DFT results

According to r2SCAN+U, CuNiO2 in C2/m has a largest atom-resolved magnetic moment of 1.64 Bohr magnetons, a volume magnetization μ0M of 0.00 T and an energy of the lowest non-ferromagnetic order relative to the ferromagnetic state of -109.9 meV per magnetic atom. At the DFT-r2SCAN level, orthorhombic manganese orthosilicate (Mn2SiO4) in Fddd shows a volumetric mass density of 4.30 g/cm^3 and a cohesion energy of 5.62 eV atom⁻¹. In experiments on Mn2SiO4 (tephroite, Pnma), the density is 4.2 g/cm³.